First-principles data

According to DFT (r2SCAN), Ta3NbRu (space group C2/m) has a Bader partial charge averaged over Ta sites of 0.37 e, a Bader partial charge averaged over Nb sites of 0.16 e and a Bader partial charge averaged over Ru sites of -1.25 e.